formula	symmetry	system	functional	substitutional energy [eV]
ZrIrAs (zirconium iridium arsenide)	P31m	Si on the As site (SiAs) (next to 3 Ir and 6 Zr), 1 in 9	r²SCAN	-0.77